Calculated properties

r²SCAN+rVV10 predicts that aniline adsorbed on amorphous SiO2 with 4.1 Si-CH3 per nm² (0.69 intact molecules per nm²) (remark: one small patch, and a learned potential made the glass) has a q$_{ads}$ (Bader, net) of 0.03 e and a change in vacuum level on adsorption of 0.21 eV.
rev-vdW-DF2 gives the reaction 1/2 [RuF5]2(g) + 5/2 H2(g) → Ru(s) + 5 HF(g) (remark: this method missed its lab check, putting depositions too far uphill) a reaction energy from total electronic energies of -3.47 eV, a reaction Gibbs energy at 200 °C with all gaseous species at partial pressures of 1 bar of -4.71 eV, a reaction Gibbs energy at 300 °C with all gaseous species at partial pressures of 1 bar of -5.02 eV and a reaction Gibbs energy at 400 °C with all gaseous species at partial pressures of 1 bar of -5.33 eV.
PBEsol on HSE06 geometries gives an O vacancy (charge 0; 2.9 Å into the amorphous Al2O3 from the interface at the N face (000-1) of Al0.25Ga0.75N; nearest its centre are Al at 1.5 Å, Al at 1.5 Å and Al at 2.2 Å) in a stack of Al$_2$O$_3$ layer on the (0001) surface of Al$_{0.25}$Ga$_{0.75}$N (remark: atoms' shifts narrowly missed their lab check; one small model of the interface; the glass has partly ordered) an initial-state O 1s XPS shift produced by the defect at a single atomic site 2.8 Å from its center of -0.42 eV, an initial-state O 1s core-level shift (CLS) in binding energy due to the defect for a single atom at 2.9 Å from its centre (lower in value of 2 inequivalent sites there) of -0.27 eV, a defect-induced O 1s XPS binding energy shift in the initial-state approximation for the one atom of the higher-valued of 2 types located 2.9 Å from the center of the defect of -0.20 eV, an initial-state O 1s XPS shift produced by the defect at a single atomic site 3.0 Å from its center of -0.20 eV, an initial-state O 1s XPS shift produced by the defect at a single atomic site 3.1 Å from its center of 0.06 eV and an initial-state O 1s XPS shift produced by the defect at a single atomic site 3.2 Å from its center of 0.01 eV.
HSE06 ΔSCF on r²SCAN geometries gives a Ga atom (neighbours O at 1.81, 1.83, 1.86 and 1.88 Å; nearest metal In at 2.91 Å) in non-crystalline InGaZnO$_4$ formed by cooling at 3 kelvin per picosecond (quenched sample no. 2, free of defects) (remark: not checked against measurements; a learned potential made the glass) a core-electron binding energy shift ΔCEBE of Ga 2p from the Ga mean in the defect-free film of -0.23 eV.
r²SCAN+rVV10 predicts that HCl on hydroxylated β-Ga$_2$O$_3$(010) with 5.8 nm⁻² terminal and 5.8 nm⁻² bridging OH (0.73 intact molecules per nm²) (remark: not checked against measurements; at best metastable, as a reacted form is lower in r2SCAN+rVV10) has an adsorbate binding energy E$_b$ (more negative = stronger binding) of -0.54 eV.
RPBE gives Ag ad-cluster of 5 atoms on W(110) (most favorable adsorption geometry found, cluster unreacted with the surface) (remark: the same calculation in r2SCAN+rVV10 missed its lab check) an E$_b$ = [n E$_{adatom}$/slab − E$_{cluster}$/slab − (n − 1) E$_{slab}$]/n of 0.01 eV, a dissociation energy for loss of one atom as an isolated adatom of 0.02 eV, an E$_f$/atom, referenced to the bulk metal of -0.31 eV, an average energy per atom needed to remove all atoms of the cluster from the surface to vacuum as free atoms of 2.33 eV and a dissociation energy into adsorbed 3-atom and 2-atom clusters of 0.02 eV.
HSE06 (partly with r²SCAN force constants) + T-matrix and Boltzmann transport predicts that $\mathrm{Ir_{Al}}$ in wurtzite AlN (defect charge +2, conc. 1E20 cm-3, w/o free-carrier scattering, directional avg.) (remark: the same calculation in r2SCAN missed its lab check on dopants that give free carriers; the defect's scattering is probably a little low; from a small supercell, whose images affect the defect strongly) has a lattice thermal conductivity κ$_L$ at 200 K of 118 W m⁻¹ K⁻¹, a lattice thermal conductivity κ$_L$ at 400 K of 82.9 W m⁻¹ K⁻¹ and a lattice thermal conductivity κ$_L$ at 600 K of 63.4 W m⁻¹ K⁻¹.
HSE06 hybrid DFT gives Ni on Ga's site in wurtzite GaN (space group P63mc) (charge 0, spin 3/2, about C3v symmetry, nucleus: Ga with 4 N at 1.94 to 1.96 Å, 3.17 Å from the atom with the most spin, mean of 3 alike, the lower in isotropic coupling's size of 2 such) a C$_Q$(⁶⁹Ga) of 2.71 MHz, an asymmetry parameter of the electric-field-gradient (EFG) tensor of 0.52, an integrated spin magnetization in the atom's Voronoi volume of 0.004 electrons, a N$_p$↑ − N$_p$↓ in the atom's PAW sphere of 0.001 electrons and a d-orbital spin population in the atom's PAW sphere of 0.004 electrons.
r²SCAN-D4//ωB97X-D3(BJ) predicts that the pre-reaction complex of the gas-phase reaction Si(CH$_3$)$_3$(OCH$_3$) + Si(NH$_2$)(OSiH$_3$)$_3$ → Si(CH$_3$)$_3$(NHSi(OSiH$_3$)$_3$) + CH$_3$OH (singlet; second reactant: a molecular model of an amino group on oxide; surface modeled: silicon oxynitride) (remark: not checked against measurements) has an enthalpy change from the free reactants at 298 K of -29.3 kJ mol⁻¹.
ωB97M-V/SMD//B3LYP-D4 gives Si–Si bond rupture in aqueous medium with HF as the etching species (silicon represented by the cluster SiH$_2$(OH)–SiH$_2$OH) (3 extra explicit H2O, [etchant] = 1 M, associative pathway) (remark: this method missed its lab check) an overall free-energy barrier ΔG‡ (25 °C, largest climb from the reactants or any earlier minimum) of 63.5 kJ mol⁻¹, a log10 of the Eyring rate constant per bond (s⁻¹) at 25 °C and 1 M etchant of 1.7 and a common logarithm of the per-bond second-order rate constant k$_2$ in L mol⁻¹ s⁻¹ (Eyring theory, 25 °C, infinite dilution) of 1.7.
ωB97M-V without VV10//ωB97X-D3(BJ) predicts that gaseous SnMeI3 (name: triiodo(methyl)tin) (remark: not checked against measurements) has a rotationally averaged electronic polarisability in the static limit of 23.9 Å³.
HSE06 on r²SCAN geometries gives a Ga atom (neighbours O at 1.84, 1.85 and 1.87 Å; nearest metal Zn at 2.67 Å; 2.77 Å from the defect) with the most spin in its sphere at an O vacancy holding one H (charge 0; as H on metal; the missing O was bonded to 1 Ga and 2 Zn; nearest metals Zn at 1.8 Å, Zn at 2.1 Å, Zn at 2.7 Å, Zn at 2.8 Å and Ga at 2.8 Å) in amorphous Ga-Zn mixed oxide with a molar Ga-to-Zn ratio of 1:5 (remark: not checked against measurements; a learned potential made the glass; the structure isn't a minimum in HSE06; this method's Ga and In couplings were 30 to 70% too small in two measured radicals; the isotropic part lacks core polarization; this form is never the stable one in HSE06) a Ga-69 isotropic HFCC of 1118 MHz, a smallest-magnitude principal component of the ⁶⁹Ga HFC tensor of 1061 MHz, a ⁶⁹Ga HFC tensor principal value of intermediate magnitude of 1069 MHz and a ⁶⁹Ga hyperfine principal value (largest in magnitude) of 1223 MHz.
r²SCAN+rVV10 predicts that Ta(110) with a top layer of composition Ta0.75W0.25 (remark: the added element's arrangement is assumed) has a vacuum work function of 4.9 eV.
LAK on r²SCAN geometries gives an O atom (neighbours In at 2.13 Å (which has 4 O), In at 2.14 Å (5 O), In at 2.20 Å (6 O), In at 2.23 Å (6 O); 3.53 Å from the defect) at an O vacancy holding one H (charge 0; as H on metal; the missing O was bonded to 2 In and 1 Zn; nearest metals In at 2.0 Å, In at 2.0 Å, Zn at 3.0 Å, Zn at 3.3 Å and In at 3.7 Å) in amorphous In-Zn mixed oxide with a molar In-to-Zn ratio of 2:1 (remark: not checked against measurements; a learned potential made the glass; it may ionize in a larger cell; this form is never the stable one in HSE06) a one-third of the trace of the ¹⁷O hyperfine tensor of -45.6 MHz, a ¹⁷O HFC tensor principal value of least magnitude of -35.5 MHz, a principal value of A(¹⁷O) with the second-largest magnitude of -35.9 MHz and a largest-magnitude ¹⁷O A-tensor principal component of -65.4 MHz.
r2SCAN meta-GGA gives the hcp Ru(0001) / CsCl-type OsSi(110) junction (listed from the bottom up, matched at 15:8 surface cells, strained by up to 1.2%, close-packed rows parallel) (remark: an idealized interface) a vertical spacing between the top Ru plane and the bottom OsSi plane of 2.19 angstrom, a smallest Ru–Si spacing between the lower Ru and the upper OsSi of 2.45 angstrom and a smallest Ru–Os spacing between the lower Ru and the upper OsSi of 2.63 angstrom.
transition-state theory on HSE06-D3(BJ)//r²SCAN+rVV10 predicts that the reaction O-H* + InMe3 → O-InMe2* + CH4 (InMe3 = trimethylindium) on OH-terminated amorphous Al$_2$O$_3$ (7.2 OH nm⁻²) (at a gas pressure of 10 Pa, in a 1.11 nm² simulation cell) (remark: r2SCAN+rVV10 missed its lab check on sticking probabilities; one patch of a glass that a learned potential made; the slab has a lower form; with estimated vibrations) has a log10 of the reverse rate constant in s⁻¹ at 250 °C of -3.4 and a log10 of the reaction probability at 250 °C of 0.0.
optB88-vdW//r²SCAN+rVV10 gives the reaction C6H17N2Si* + H2O → SiMe2(NMe2)2 + OH* at a full inhibitor layer of bis(dimethylamino)dimethylsilane (bound by SiMe2(NMe2)2 → SiC6H17N2* + ½ H2; 2.0 per nm²) on bare molybdenum(110) (cell footprint 1.54 nm²) (remark: r2SCAN+rVV10 missed its lab check on layers' densities and losses; other bonds change too) a ΔE$_{rxn}$ (separated reactants → adsorbed products) of -1.00 eV, a ΔE, separated reactants → separated products of 0.03 eV and a gaseous product desorption energy of 1.03 eV.
PBE0-D3(BJ)/SMD//B3LYP-D4 predicts that Ge–Si bond cleavage in GeH(GeH$_3$)(SiH$_3$)-SiH$_3$ (a cluster model of SiGe) by HF in aqueous solution (3 extra explicit H2O, [etchant] = 1 M, direct route, no adduct) (remark: this method missed its lab check) has a reactant-complex free energy at 25 °C, referenced to the free reactants of 28.2 kJ mol⁻¹, a relative Gibbs energy of the TS at 25 °C (Ge-F formation, Ge-Si cleavage and 3 H transfers, separated reactants = 0) of 179.6 kJ mol⁻¹ and a ΔG$_{PC}$ relative to isolated reactants (T = 25 °C) of 50.5 kJ mol⁻¹.
ωB97M-V//ωB97X-D3(BJ) predicts that the reaction TiCl$_2$(NH$_3$)(g) + e⁻ → TiCl(NH$_3$)(g) + Cl⁻(g) (remark: not checked against measurements; a ground state's spin is unsure) has a thermochemical reaction threshold ΔE(0 K) of 1.67 eV.
r²SCAN on HSE06 geometries predicts that $\mathrm{N_{Si}}$ in zinc-blende SiGe (an ordered alloy, charge 0, spin 1/2, about Td symmetry, nucleus: Ge with 4 Si at 2.40 Å, 5.71 Å from the atom with the most spin, mean of 12 alike) has an integrated spin magnetization in the atom's Voronoi volume of 0.000 electrons.
r2SCAN meta-GGA predicts that an O atom (bonded to 3 Ga and 1 Zn; 1.98 Å from the defect) at an O vacancy holding one H (charge +1; as H on metal; the missing O was bonded to 3 Ga; nearest metals Ga at 1.8 Å, Ga at 2.0 Å, Ga at 2.0 Å, Zn at 3.2 Å and Ga at 3.4 Å) in amorphous Ga-Zn mixed oxide with a molar Ga-to-Zn ratio of 5:1 (remark: not checked against measurements; a learned potential made the glass; includes a lasting rearrangement of the glass; without the cell's charged background, about 0.2 eV higher per unit of positive charge; with the core hole its sign may differ) has an O 1s binding energy shift in the initial-state approximation, relative to the O mean in the pristine film of 0.44 eV and a change in the atom's initial-state O 1s binding energy on introducing the defect of 0.53 eV.
rev-vdW-DF2 gives a single Pt adatom on clean GaAs(110) (reactive adsorption included) (remark: the same calculation in r2SCAN+rVV10 missed its lab check; it reacts with the surface, and a lower structure may well be missing; the program warned about an electronic state) an adsorption energy relative to the isolated gas-phase atom (positive = exothermic) of 5.00 eV.
RPBE on r²SCAN geometries gives Ga on Ti's site at the top of the slip by 1/2[1-10] on (110) in TiN (space group Fm-3m) (remark: not checked against measurements; the reference site may not be converged) a segregation energy at the site closest to the fault plane (negative = bound) of -0.336 eV.
a collision-limit estimate on ωB97M-V//PBE0-D3(BJ) gives the gas-phase reaction PtBr → Pt + Br (remark: not checked against measurements; spin-orbit coupling is treated only roughly; a ground state's spin is unsure; the program warned about an electronic state) a log₁₀ of the upper-bound high-pressure-limit rate coefficient in s⁻¹ at 200 °C of -12.6, a log₁₀ of the upper-bound high-pressure-limit rate coefficient in s⁻¹ at 300 °C of -7.8 and a log₁₀ of the upper-bound high-pressure-limit rate coefficient in s⁻¹ at 400 °C of -4.5.